DFT results

Formula	Case	Method	Remark	Result
the reaction MoO2I2* → MoO2I* + I* on Mo(321) precovered with 10.8 H per nm²	1.11 nm² cell	harmonic transition-state theory on r2SCAN+rVV10//rev-vdW-DF2	the same calculation in rev-vdW-DF2 missed its lab check on clean surfaces' barriers; the layer rearranges into a higher form than its reference, and a lower one may exist; may be too fast, as any rise to the separated fragments isn't counted	base-10 logarithm of the reaction probability per incident gas molecule at 300 °C, if not blocked by the layer 0.0
Ir(hfac)(CO)$_{2}$(ads) → Ir(CF$_{3}$C(O)CC(CF$_{3}$)O)(CO)$_{2}$(ads) + H(ads) on Ir(211) bearing 7.7 NH per square nanometre	1.82 nm² cell, hfac: hexafluoroacetylacetonate	harmonic transition-state theory on rev-vdW-DF2	this method missed its lab check on clean surfaces' barriers; the barrier may be far too high, as the path may not begin at the reactant's lowest pose; may be too fast, as any rise to the separated fragments isn't counted	base-10 logarithm of the reaction probability per incident gas molecule at 300 °C, if not blocked by the layer -3.6
reaction Rh(acac)(cod)* → Rh(CH3C(O)CHC(CH2)O)(cod)* + H* on Rh(211) precovered with 11.2 B per nm²	1.78 nm² cell, acac: acetylacetonate, cod: 1,5-cyclooctadiene	harmonic transition-state theory on RPBE//rev-vdW-DF2	the surface itself rearranges; may be too fast, as any rise to the separated fragments isn't counted	log10 of the probability of reaction per surface impingement from the gas at 300 °C -13.3
reaction Ru(C2H5)Cp(CO)2* → Ru(C2H5)(CO)2* + (Cp)* on Ru(10-15) precovered with 8.9 CO per nm²	supercell area of 1.69 nm²	harmonic transition-state theory on rev-vdW-DF2	this method missed its lab check on clean surfaces' barriers; the barrier may be far too high, as the path may not begin at the reactant's lowest pose; any barrier to entering the layer is left out; DFT didn't follow the whole path; may be too fast, as any rise to the separated fragments isn't counted	base-10 logarithm of the reaction probability per incident gas molecule at 300 °C, if not blocked by the layer 0.0
the reaction SiH2I2* → SiH2I* + I* on Si-terminated C54-TiSi2(111) precovered with 10.3 Cl per nm²	1.36 nm² cell	harmonic transition-state theory on optB88-vdW//rev-vdW-DF2	the same calculation in rev-vdW-DF2 missed its lab check on clean surfaces' barriers; the layer has a lower arrangement that the search missed; the barrier may be too high, as the path starts above the reactants' lowest state; the surface itself rearranges; counts from the reactant's rearranged layer; the top may be too high, as its layer is in a higher form than the reactant's; may include a further rebuilding of the surface; no saddle was found on the path	base-10 logarithm of the reaction probability per incident gas molecule at 300 °C, if not blocked by the layer -18.3
reaction AlH3(N(CH3)3)* → AlH3* + N(CH3)3* on Al/Co-terminated CoAl(110) precovered with 6.6 Cl per nm²	supercell area of 0.91 nm²	harmonic transition-state theory on optB88-vdW//rev-vdW-DF2	the same calculation in rev-vdW-DF2 missed its lab check on clean surfaces' barriers; no saddle was found on the path; may be too fast, as any rise to the separated fragments isn't counted	base-10 logarithm of the reaction probability per incident gas molecule at 300 °C, if not blocked by the layer 0.0
dissociation of adsorbed Si$_{2}$Cl$_{6}$ into adsorbed SiCl$_{2}$SiCl$_{3}$ and adsorbed Cl on the Si-terminated (011) surface of PtSi (b < a < c setting) precovered with 17.7 Pt per nm²	supercell area of 1.58 nm²	harmonic transition-state theory on RPBE//rev-vdW-DF2	may be too fast, as any rise to the separated fragments isn't counted	log10 of the probability of reaction per surface impingement from the gas at 300 °C -13.5
WF$_{6}$* → WF$_{5}$* + F* on Cl-precovered, Si-terminated tetragonal WSi$_{2}$(112) (6.4 Cl/nm²)	supercell area of 1.24 nm²	harmonic transition-state theory on optB88-vdW//rev-vdW-DF2	the same calculation in rev-vdW-DF2 missed its lab check on clean surfaces' barriers; the layer has a lower arrangement that the search missed; the surface itself rearranges; may include a further rebuilding of the surface; may be too fast, as any rise to the separated fragments isn't counted	base-10 logarithm of the reaction probability per incident gas molecule at 300 °C, if not blocked by the layer -4.7
SiH$_{2}$I$_{2}$* → SiH$_{2}$I* + I* on Si-terminated TaSi$_{2}$(10$\bar{1}$2) with 6.5 I nm⁻² preadsorbed	supercell area of 1.53 nm²	harmonic transition-state theory on r2SCAN+rVV10//rev-vdW-DF2	the same calculation in rev-vdW-DF2 missed its lab check on clean surfaces' barriers; the barrier may be far too high, as the path may not begin at the reactant's lowest pose; the layer rearranges into a higher form than its reference, and a lower one may exist; the search may have missed a lower arrangement of the layer; any barrier to entering the layer is left out	base-10 logarithm of the reaction probability per incident gas molecule at 300 °C, if not blocked by the layer -23.0
reaction Si2Cl6* → 2 SiCl3* on Si-terminated tetragonal MoSi2(112) precovered with 3.2 PF3 per nm²	supercell area of 1.24 nm²	harmonic transition-state theory on rev-vdW-DF2	this method missed its lab check on clean surfaces' barriers; a lower path may have been missed; only an estimate, as no saddle converged; may be too fast, as any rise to the separated fragments isn't counted	base-10 logarithm of the reaction probability per incident gas molecule at 300 °C, if not blocked by the layer -4.9
reaction Ni(tmeda)Cl2* → Ni(tmeda)Cl* + Cl* on Ni/Si-terminated NiSi(111) precovered with 2.6 Si per nm²	1.54 nm² cell, tmeda: tetramethylethylenediamine	harmonic transition-state theory on optB88-vdW//rev-vdW-DF2	the same calculation in rev-vdW-DF2 missed its lab check on clean surfaces' barriers; the surface itself rearranges; may be too fast, as any rise to the separated fragments isn't counted; further bonds break past the saddle	log10 of the probability of reaction per surface impingement from the gas at 300 °C 0.0